With DFT (LDA), we obtain for tin(II) bromide (C2/m) (+1.5% uniaxial strain along [100], other dimensions held) (remark: without LO-TO splitting) a highest optical phonon frequency at Γ of 160 1/cm.
With DFT-PBEsol, we obtain for ZrRuCoSi2 (I-4m2) (remark: without LO-TO splitting) a highest optical phonon frequency at Γ of 509 1/cm.
With MACE-MPA-0 (machine-learned potential), we obtain for HfZrSn2S8 (C2/m) (remark: without LO-TO splitting) a highest optical phonon frequency at Γ of 319 1/cm.
Calculations on Mg2Cd3SeTe4 (R3m) (+0.8% biaxial strain in the (10-10) plane) with DFT-HSE06 (remark: without LO-TO splitting) yield a highest optical phonon frequency at Γ of 297 1/cm.
With PET-MAD-S 1.6 (machine-learned potential), we obtain for TaWInC (P-6m2) (remark: without LO-TO splitting) a highest optical phonon frequency at Γ of 641 1/cm.
With AM05, we obtain for In4P2AsSb (P3m1) (remark: without LO-TO splitting) a highest optical phonon frequency at Γ of 307 1/cm.
With DFT-r2SCAN, we obtain for TiAl3-type NbGa3 (+1.6% uniaxial strain along [001]) (remark: without LO-TO splitting) a highest optical phonon frequency at Γ of 251 1/cm.
With DFT-PBEsol, we obtain for WRuN (C2/m) (remark: without LO-TO splitting) a highest optical phonon frequency at Γ of 609 1/cm.
Calculations on In3Al2AsSb4 (R3m) (-1.5% biaxial strain in the (0001) plane) with BEEF-vdW (remark: without LO-TO splitting) yield a highest optical phonon frequency at Γ of 336 1/cm.
Calculations on KCu2As2 (I4/mmm) with DFT-r2SCAN (remark: without LO-TO splitting) yield a highest optical phonon frequency at Γ of 192 1/cm.
In the lab, unstrained SiC (15R, R3m) shows a highest zone-centre phonon of 965 cm⁻¹ (Raman). With DFT-r2SCAN, we obtain for 15R-silicon carbide (+0.8% uniaxial strain along [11-20]) (remark: without LO-TO splitting) a highest optical phonon frequency at Γ of 942 1/cm.
Calculations on Cs4BaSr3Bi4 (I-42m) (-1.6% biaxial strain in the (001) plane) with DFT-r2SCAN (remark: without LO-TO splitting) yield a highest optical phonon frequency at Γ of 136 1/cm.
Calculations on Sn4SiGe3 (Cm) (-0.5% uniaxial strain along [001]) with SevenNet-0+D3(BJ) (machine-learned potential) (remark: without LO-TO splitting) yield a highest optical phonon frequency at Γ of 321 1/cm.
Calculations on Rb3KS2 (P-4m2) with DFT-PBEsol (remark: without LO-TO splitting) yield a highest optical phonon frequency at Γ of 181 1/cm.
With GAM, we obtain for NiPtAl2 (P4/mmm) (-0.8% uniaxial strain along [001]) (remark: without LO-TO splitting) a highest optical phonon frequency at Γ of 351 1/cm.
With HISS, we obtain for C15 TaV2 (Fd-3m) (+0.8% biaxial strain in the (111) plane) (remark: without LO-TO splitting) a highest optical phonon frequency at Γ of 301 1/cm.
Calculations on K2ZrTaO6 (Fm-3m) with SevenNet-l3i5 (machine-learned potential) (remark: without LO-TO splitting) yield a highest optical phonon frequency at Γ of 848 1/cm.
With DFT-r2SCAN, we obtain for TiSi2-type titanium digermanide (+1% biaxial strain in the (001) plane, other dimensions held) (remark: without LO-TO splitting) a highest optical phonon frequency at Γ of 306 1/cm.
Calculations on Heusler TiCu2Al (+2% biaxial strain in the (110) plane, other dimensions held) with HISS (remark: without LO-TO splitting) yield a highest optical phonon frequency at Γ of 290 1/cm.
With rev-vdW-DF2, we obtain for CsRbCd2P2 (P4mm) (remark: without LO-TO splitting) a highest optical phonon frequency at Γ of 236 1/cm.
With BLYP, we obtain for Na2MgI4 (I4/mmm) (remark: without LO-TO splitting) a highest optical phonon frequency at Γ of 198 1/cm.
Calculations on ScRhNiIn (F-43m) with HSEsol (remark: without LO-TO splitting) yield a highest optical phonon frequency at Γ of 243 1/cm.
Calculations on Ag2H6As2IBr (Pm) with DFT-PBEsol (remark: without LO-TO splitting) yield a highest optical phonon frequency at Γ of 2164 1/cm.
With DFT-r2SCAN, we obtain for SnGeAs2 (I-42d) (remark: doubtful: it relaxed to a cell whose proportions differ from the given one's by over 8%; without LO-TO splitting) a highest optical phonon frequency at Γ of 251 1/cm.
Calculations on Rb2ZnGeTe4 (I-42m) with DFT-r2SCAN (remark: without LO-TO splitting) yield a highest optical phonon frequency at Γ of 232 1/cm.
With PET-OMat-S (machine-learned potential), we obtain for MgZnGe2P4 (I-4) (remark: without LO-TO splitting) a highest optical phonon frequency at Γ of 386 1/cm.
Calculations on AgCuMgSnTe4 (I-4) (-2% uniaxial strain along [001]) with DFT-r2SCAN (remark: without LO-TO splitting) yield a highest optical phonon frequency at Γ of 251 1/cm.
Calculations on VNb2Mn3 (P4/mmm) with PET-OMat-S (machine-learned potential) (remark: without LO-TO splitting) yield a highest optical phonon frequency at Γ of 328 1/cm.
Calculations on Li2MgPbSe4 (I-4) with DFT-PBEsol (remark: without LO-TO splitting) yield a highest optical phonon frequency at Γ of 351 1/cm.
Calculations on LaZnSi (P4/nmm) with DFT-PBEsol (remark: without LO-TO splitting) yield a highest optical phonon frequency at Γ of 272 1/cm.
Calculations on PtSeSO8 (Cm) (+1.6% biaxial strain in the (010) plane) with rVV10 (remark: without LO-TO splitting) yield a highest optical phonon frequency at Γ of 1247 1/cm.
With HSE03, we obtain for Pb2SiGe3 (P3m1) (remark: without LO-TO splitting) a highest optical phonon frequency at Γ of 320 1/cm.